r²SCAN run on NaLuO2 (space group R-3m) finished: mass density = 7.31 g/cm3, ΔE vs. competing phases = -141 meV per atom, E_coh = 5.83 eV per atom
r²SCAN run on MoTe2 (space group C2/m, no. 12) finished: mass density = 6.96 g/cm3, ΔE vs. competing phases = 94 meV per atom, E_coh = 3.60 eV per atom, DOS at EF = 0.11 per eV per atom; vs experiment: MoTe2 (P63/mmc): cohesive energy 4.05 eV per atom (heats of formation); MoTe2 (hexagonal, P63/mmc): density 7.7 g/cm³ (298 K)